Calculated properties

DFT (r2SCAN) gives a pair of substitutional Mn and Ru atoms on the Cu sublattice of copper (Cu) (Fm-3m, no. 225) (108-site supercell, 3.57 Å apart, on lattice sites 3.57 Å apart, sharing 4 host neighbours) a change in relaxation volume upon pair formation of 0.0 Å3, a largest displacement among the host lattice atoms of 0.05 angstrom, a q_Bader(Mn) of 0.74 e, a closest Mn-Cu contact of 2.56 angstrom, an off-centre shift of manganese relative to its lattice site of 0.00 angstrom and a q_Bader(Ru) of -0.26 e. DFT (r2SCAN) predicts that the Al-Ti pair (Al on Ru's site and Ti on Ru's site) in Ru (P63/mmc) (96-site supercell, 2.77 Å apart, on lattice sites 2.65 Å apart, sharing 4 host neighbours) has a change in relaxation volume upon pair formation of 0.1 Å3, a largest displacement among the host lattice atoms of 0.03 angstrom, a q_Bader(Al) of 1.91 e, a closest Al-Ru contact of 2.63 angstrom, an off-centre shift of aluminum relative to its lattice site of 0.06 angstrom and a q_Bader(Ti) of 1.41 e. DFT (r2SCAN) predicts that the C_i-F_Mo defect pair (F off-center) in molybdenum (Mo) (Im-3m, no. 229) (108-site supercell, 3.02 Å apart, sharing 2 host neighbours, C beside 6 Mo, F beside 5 Mo) has a change in relaxation volume upon pair formation of 0.5 Å3, a largest displacement among the host lattice atoms of 0.40 angstrom, a q_Bader(C) of -1.49 e, a closest C-Mo contact of 1.94 angstrom, a q_Bader(F) of -0.80 e and a closest F-Mo contact of 2.18 angstrom. DFT (r2SCAN) gives the pair of substitutional Al on the Si site and off-centre substitutional N on the Ni site in nickel monosilicide (NiSi) (Pnma, no. 62) (MnP type structure, 96-site supercell, 1.89 Å apart, on lattice sites 2.31 Å apart, sharing 1 host neighbour, N beside 2 Si and 1 Ni) a change in relaxation volume upon pair formation of 0.0 Å3, a largest displacement among the host lattice atoms of 0.47 angstrom, a q_Bader(Al) of 2.04 e, a closest Al-Ni contact of 2.37 angstrom, an off-centre shift of aluminum relative to its lattice site of 0.15 angstrom and a q_Bader(N) of -2.18 e. DFT (r2SCAN) predicts that the Ti_Ir + H_i defect complex in iridium (Ir) (Fm-3m, no. 225) (108-site supercell, 2.04 Å apart, sharing 4 host neighbours, H beside 5 Ir) has a change in relaxation volume upon pair formation of -0.2 Å3, a largest displacement among the host lattice atoms of 0.06 angstrom, a q_Bader(Ti) of 1.57 e, a closest Ti-Ir contact of 2.67 angstrom, an off-centre shift of titanium relative to its lattice site of 0.06 angstrom and a q_Bader(H) of -0.06 e.